NbNCl2 [Cmcm] | r²SCAN+U+rVV10 | formation energy: -1.3 eV per atom
Re2FeB [Cmcm] | r2SCAN meta-GGA | formation energy: -0.1 eV per atom